Simulation summary

RuCu4Ni4 [I4/mmm] by rev-vdW-DF2 => magnetic moment 0.36 μB per atom